Simulation summary

[r2SCAN] Pd₂AgAs [P4/mmm, No. 123]: density = 10.27 g/cm³, cohesive energy = 3.65 eV/atom, states at Fermi level = 0.339 per eV per atom
[r2SCAN] YAlO₃ (yttrium orthoaluminate) [P6₃cm, No. 185]: density = 4.67 g/cm³, energy above competing phases = 97 meV/atom, cohesive energy = 6.79 eV/atom; vs observed: YAlO3 (orthorhombic perovskite, Pnma): density = 5.35 g/cm³
[r2SCAN] CaUAs₂ [R3̄m, No. 166]: density = 6.77 g/cm³, energy above competing phases = -22 meV/atom, cohesive energy = 4.64 eV/atom
[PBE] NiBe [Pm-3m]: density = 6.32 g/cm³, energy above competing phases = -149 meV/atom, cohesive energy = 4.71 eV/atom, states at Fermi level = 0.57 per eV per atom; vs observed: density = 6.25 g/cm³ (B2)
[r2SCAN] Na₂WTcO₆ [P2₁/m, No. 11]: density = 6.27 g/cm³, energy above competing phases = 19 meV/atom, cohesive energy = 5.46 eV/atom
[r2SCAN] CaLuRu₂B₄ [Pmn2₁, No. 31]: density = 7.91 g/cm³, cohesive energy = 5.98 eV/atom, states at Fermi level = 0.714 per eV per atom
[r2SCAN+rVV10] SrAl2Se4 [Cccm]: density = 4.09 g/cm³, cohesive energy = 4.36 eV/atom
[r2SCAN+rVV10] Li₂AgYBr₆ [C2, No. 5]: density = 4.32 g/cm³, energy above competing phases = 12 meV/atom, cohesive energy = 3.59 eV/atom
[r2SCAN+rVV10] Cs₂InIO₆ [Fm3̄m, No. 225]: density = 6.85 g/cm³, energy above competing phases = 240 meV/atom, cohesive energy = 3.40 eV/atom, states at Fermi level = 0.13 per eV per atom
[r2SCAN] Cs₃Au₃Sb₂ [Cmcm, No. 63]: density = 6.32 g/cm³, energy above competing phases = -41 meV/atom, cohesive energy = 2.76 eV/atom
[PBE] α-sodium ferrite [R3̄m, No. 166]: density = 4.24 g/cm³, energy above competing phases = 148 meV/atom, cohesive energy = 4.44 eV/atom; vs observed: NaFeO2 (phase not stated): density = 4.05 g/cm³
[r2SCAN+rVV10] CsRb₃AuCl₃ [Pm3̄m, No. 221]: density = 3.77 g/cm³, energy above competing phases = 57 meV/atom, cohesive energy = 3.11 eV/atom
[r2SCAN+rVV10] NaMn₂AsTe [I4mm, No. 107]: density = 4.62 g/cm³, cohesive energy = 3.34 eV/atom
[r2SCAN+D4] TiIF3 [P4/nmm]: density = 4.06 g/cm³, energy above competing phases = 33 meV/atom
[r2SCAN] ScNi₄B [P6/mmm, No. 191]: density = 7.03 g/cm³, energy above competing phases = 18 meV/atom, cohesive energy = 5.25 eV/atom, states at Fermi level = 0.42 per eV per atom
[r2SCAN+rVV10] ZnGaAsTe [Cc]: density = 5.54 g/cm³, energy above competing phases = 60 meV/atom, cohesive energy = 3.00 eV/atom